Calculated properties

* hexagonal CsTaS3 (P63mc, no. 186), under biaxial strain of -2% in the (0001) plane: HSE06@PBE calculated bandgap energy 1.25 eV
* tetragonal Fe3Co2Pd (P4/mmm, no. 123): PET-OMat-S (machine-learned potential) elastic stiffness coefficient c44 99.88 GPa
* thallium gallium telluride (TlGaTe2), isolated sheet, uniaxial strain of +1.5% in the sheet plane, transverse to the shortest primitive vector, no Poisson relaxation: revPBE (remark: doubtful) EA 3.97 eV
* rhombohedral Ti2TaWCo8 (R3m, no. 160), under biaxial strain of +2% in the (0001) plane: DFT (PBE) DOS within ~0.4 eV of EF 1.565 states/eV per atom, spin polarization near the Fermi level -13.62 %, maximum site-projected spin moment 0.778 Bohr magnetons, average in-plane normal stress (+ tensile, − compressive) 7.814 GPa
* monoclinic Ti2RuCu (P21/m, no. 11): DFT (r2SCAN) heat of formation -0.23 eV per atom
* hexagonal Ir2Cu3Al3 (P-6m2, no. 187): DFT (PBE) unit-cell edge length a 4.214 angstrom, lattice constant c 7.684 angstrom, ρ 9.217 g/cm³, mean NN distance 2.469 angstrom
* cubic copper monoselenide (CuSe) (Fm-3m, no. 225): DFT (PBE) DOS within ~0.2 eV of EF 0.534 states/eV per atom, Fermi velocity averaged over the Fermi surface 8.048 10⁵ m/s
* monoclinic yttrium tantalate (YTaO4) (P21, no. 4), under biaxial strain of -2% in the (001) plane: DFT (PBEsol) (remark: doubtful) strain energy Es 11.09 meV/atom